Calculated properties

## Au2 Cu1 Sn1 (space group R3m, no. 160)
HSE06 results
bulk modulus: 90 GPa

## CdPbP2 (space group I-42d)
optB88-vdW results
bulk modulus: 50 GPa